cubic In2O7V2 [Fd-3m, cubic] / HSE06, on the structure from r2SCAN+U, of the electrons alone, at long wavelengths / optical anisotropy Δn: 0.000 / index of refraction (n): 2.470
tetragonal IrSi3Sr [I4mm, tetragonal] / r²SCAN / net magnetization: 0.00 μB per atom
trigonal GeSnTe3 [P-31m, trigonal] / Boltzmann equation in r2SCAN+rVV10 / proportion of κL due to wave-like phonon tunnelling at room temperature (Boltzmann equation, r2SCAN): 5.87 % / average frequency-normalised phonon linewidth at room temperature (Boltzmann transport, r2SCAN): 1.68 %
tetragonal Al4C4Th [I4/m, tetragonal] / r²SCAN / G-modulus: 113 GPa / Young's modulus: 279 GPa
K2CrO4 [Pnma] / HSE / computed energy gap: 4.52 eV
calcite-type BO3Sc [R-3c, rhombohedral], temperature: 300, carriers: electrons, doping: 19 / r2SCAN's bands with HSE06's correction to the gap (without spin-orbit coupling) / computed E_CBM − E_VBM of the bands used: 6.30 eV
monoclinic CuMgO7P2 [P21/c, monoclinic] / r2SCAN+U / mean atomic volume: 10.8 Å³ per atom
Cu3TaTeSe2S [Cm], temperature: 300 / Boltzmann equation in PET-MAD, on a structure that the potential relaxed and DFT didn't / relative coherence contribution to the lattice thermal conductivity at room temperature (BTE, machine-learned potential): 1.46 % / relative contribution of four-phonon processes to the scattering of heat-carrying modes at room temperature, from the Boltzmann transport equation with a machine-learned potential: 10.1 % / thermal-conductivity-weighted median phonon mean free path at room temperature from the BTE with a machine-learning interatomic potential: 103.1 nm / a-axis lattice thermal conductivity at room temperature (BTE, machine-learned potential): 4.31 W/(m·K) / bb component of the lattice thermal conductivity tensor at room temperature (BTE with MLIP force constants): 4.35 W/(m·K) / c-axis lattice thermal conductivity at room temperature from the Boltzmann transport equation with a machine-learned potential: 4.15 W/(m·K)
rhombohedral Ag2O11Ta4 [R-3c, rhombohedral] / r²SCAN / κ_lat along the a axis at room temperature from the phonon Boltzmann equation in r2SCAN: 1.32 W/(m·K) / phonon thermal conductivity along b at room temperature from r²SCAN Boltzmann transport calculations: 1.32 W/(m·K) / lattice contribution to the c-axis thermal conductivity at room temperature from Boltzmann transport theory at the r2SCAN level: 1.99 W/(m·K) / Λ at κ_cum/κL = 0.5 (r2SCAN phonon BTE, 300 K): 1.7 nm / direction-averaged phonon thermal conductivity of the isotopically pure crystal at room temperature from the Boltzmann transport equation with r2SCAN: 1.54 W/(m·K) / Γ_4ph/Γ_total of heat-carrying phonons at room temperature (r2SCAN, BTE): 23.1 %
HfOSe [P213] / r²SCAN / κ_lat along the a axis at room temperature from the phonon Boltzmann equation in r2SCAN: 7.93 W/(m·K) / phonon thermal conductivity along b at room temperature from r²SCAN Boltzmann transport calculations: 7.93 W/(m·K) / lattice contribution to the c-axis thermal conductivity at room temperature from Boltzmann transport theory at the r2SCAN level: 7.93 W/(m·K) / Λ at κ_cum/κL = 0.5 (r2SCAN phonon BTE, 300 K): 57.9 nm / direction-averaged phonon thermal conductivity of the isotopically pure crystal at room temperature from the Boltzmann transport equation with r2SCAN: 8.11 W/(m·K) / Γ_4ph/Γ_total of heat-carrying phonons at room temperature (r2SCAN, BTE): 2.9 %
CdZnSi2P4 [I-4], temperature: 300, grain: 20 / GGA-PBEsol / largest eigenvalue of the κl tensor at room temperature (Peierls–Boltzmann equation, DFT-PBEsol): 15.52 W/(m·K) / average κL at room temperature without isotope scattering (PBEsol, phonon BTE): 15.48 W/(m·K) / four-phonon scattering fraction for heat-carrying phonons at room temperature (BTE, PBEsol): 8.3 % / Λ50 (PBEsol phonon BTE, 300 K): 436.2 nm / a-axis lattice thermal conductivity at room temperature (BTE, PBEsol): 15.52 W/(m·K) / PBEsol phonon thermal conductivity in the b direction at room temperature from Boltzmann transport theory: 15.52 W/(m·K)
AgCd2GaTe4 [Cm] / HSE06 with spin-orbit coupling where it matters, over all directions / CBM effective mass: 0.11 mₑ